DFT results

Cd3Hg2ZnSbSe5 [P1] (close pair) was studied in PBE0, where its calculated largest gap near E_F equals 1.477 eV and its calculated energy of the lowest unoccupied state relative to the highest occupied state equals 1.477 eV.

Cs2NbCl4I2 [I4/mmm] was studied in r2SCAN+SOC (remark: doubtful: it includes the strain energy of another functional's geometry), where its formation energy equals -1.7 eV per atom.

a (010)-oriented YGe2NbO6 surface [Amm2] (12.4 Å film) was studied in hybrid DFT (HSE06), where its calculated minimum direct band gap equals 3.881 eV.

Oxygen incorporated on the fluorine sublattice (OF) in Cs2NaTlF6 (cesium sodium thallium fluoride) [Fm-3m] (4.17% O) was studied in MS-PBEl, where its calculated largest gap near E_F equals 2.657 eV and its calculated energy of the lowest unoccupied state relative to the highest occupied state equals 0.000 eV.